Formula  Symmetry  Case  Functional  Calculated band gap [eV]
Y2Pt6P  R-3m  (0001) surface, 17.0 Å film  HSE03  0.0
Y2Pd2Au  P4/mbm  (100) surface, 7.4 Å film  HSE06  0.0
AgInSe₂  -  slab cut parallel to the (112̄0) plane, ca. 9 Å thick, in the ordered crystal's own setting, outermost Se sites occupied by S  HSE06  1.5
ordered Cd₀.₇₅Hg₀.₂₅O  Pmn2₁  -  r²SCAN+D3(BJ)-ATM  0.0
MnPdPtO₆  P312  -  B3PW91  2.7
Ag₂Cu₇  I4/mmm  (001) slab, 15.2 Å thick film  r2SCAN  0.0
MnNi₂Zn  I4/mmm  (100) slab, 3.7 Å thick film  r2SCAN  0.0
LaGeI  P3̄m1  2D slab, 1-layer  HSEsol+SOC  0.0